First-principles data

Rb₃Ce₂MgSe₆ (No. 12) was studied in hybrid DFT (HSE06), where its maximum absolute site-projected moment within Ce spheres equals 0.72 Bohr magnetons. Within DFT (r2SCAN), Na₂CrVSe₄ (No. 10) is found to have a Cr–Se nearest-neighbor distance of 2.57 Å, a V–Se nearest-neighbor distance of 2.59 Å and a Na–Se nearest-neighbor distance of 2.94 Å. Mg₂Rh₁₂B₇ (No. 174) was studied in DFT (r2SCAN), where its spectral reflectance R(λ) at 450 nm equals 51 %, its spectral reflectance R(λ) at 550 nm equals 58 %, its spectral reflectance R(λ) at 633 nm equals 60 % and its spectral reflectance R(λ) at 650 nm equals 59 %. Within DFT (r2SCAN), La₂Mg₃Ga₂ (No. 12) is found to have an absorption cross section per particle volume (C_abs/V) for a small sphere immersed in water, 400 to 700 nm of 17 μm²/μm³ and an absorption cross section per particle volume (C_abs/V) for a small sphere immersed in water, 700 to 1350 nm of 4.6 μm²/μm³. Within DFT (r2SCAN), Ti₂Rh₂Zn (No. 71) is found to have a titanium electric field gradient (V_zz) of -0.82 ×10²¹ V/m², an EFG asymmetry (Ti) of 0.19, an absolute value of eQV_zz/h at the titanium nucleus of 4.87 MHz, a highest NQR transition frequency for Ti of 1.04 MHz, a rhodium electric field gradient (V_zz) of 15.1 ×10²¹ V/m² and an EFG asymmetry (Rh) of 0.21. Within DFT (r2SCAN), Hf₆PdC₄ (No. 63) is found to have a 5d-projected local density of states at the Fermi level per eV per hafnium atom of 0.36, a 4d-projected local density of states at the Fermi level per eV per palladium atom of 0.16 and a 2p-projected local density of states at the Fermi level per eV per carbon atom of 0.082. Rb₂Cr₂TiSe₆ (No. 12) was studied in r2SCAN+rVV10, where its computed smallest direct band-gap energy E_g,dir equals 0.76 eV. Na₂CdSnCl₆ (No. 146) was studied in hybrid DFT (HSE06), where its computed band gap E_g equals 3.8 eV.